## monoclinic CuC3N7H2 (P2_1/c, no. 14)
r2SCAN+rVV10 results
net magnetic moment μ: 0.00 μB per atom

## hexagonal TbPt2Cu3 (P6/mmm, no. 191), (20-21) surface plane
r2SCAN meta-GGA results
vacuum work function: 4.03 eV

## La2SnI8 (C2/m)
r2SCAN+rVV10 results
volume per atom: 40.8 Å³/atom

## hexagonal LaMoGe3 (P6_3/mmc, no. 194), (11-20) surface plane
r2SCAN meta-GGA results
surface energy: 1.12 J/m2

## monoclinic Ni2Mn3O8 (C2/m, no. 12), (100) surface plane
r2SCAN+U results
E_vac − E_VBM: 5.91 eV

## Mg2Ge3O8 (P63mc)
r2SCAN+rVV10 results
E_form: -2.24 eV atom⁻¹

## rhombohedral Li4CdO3 (R-3m, no. 166), neutral vacancy on the O sublattice, O-rich
r2SCAN meta-GGA results
defect formation enthalpy ΔH_f: 4.61 eV

## tetragonal Hf5Re4In (P4/mmm, no. 123)
r2SCAN meta-GGA results
shear elastic modulus: 76 GPa
elastic modulus (E): 198 GPa

## monoclinic GeNb16V15O80 (Cm, no. 8)
r2SCAN meta-GGA results
remark: the magnetic order is undecided
maximum local magnetic moment: 0.06 μ_B
μ_0M_s: 0.00 T
abs((N_↑ − N_↓)/(N_↑ + N_↓)) at E_F: 39 %

## orthorhombic AgZn3InS5 (C222_1, no. 20)
r2SCAN meta-GGA results
E_form: -0.80 eV atom⁻¹

## cubic Ca3Al2Si3O12 (Ia-3d, no. 230)
r2SCAN meta-GGA results
incompressibility: 171 GPa
experiment: bulk modulus = 168.4 GPa (grossular garnet, 298 K, adiabatic, Brillouin scattering)

## cubic Sc31WAg32 (Im-3m, no. 229)
r2SCAN meta-GGA results
incompressibility: 89 GPa

## K6CdBr8 (Fm-3m)
r2SCAN0 results
E_g (r2SCAN0): 5.73 eV

## Zr5C4 (I4/m)
GGA-PBEsol results
calculated band-gap energy: 0.00 eV

## tetragonal Mn7GeN2 (P4/mmm, no. 123)
r2SCAN+rVV10 results
mass per unit volume: 6.44 g/cc
signed distance to the hull of all other phases (positive above): 23 meV/atom
cohesive energy (E_coh): 4.16 eV atom⁻¹
total density of states (TDOS) at E_F: 0.50 per eV per atom

## orthorhombic zinc germanium nitride (Pna2_1, no. 33)
an optimally tuned hybrid with spin-orbit coupling results
calculated band-gap energy: 3.54 eV
experiment: band gap = 3.4 eV (vapor-liquid-solid grown, photoluminescence)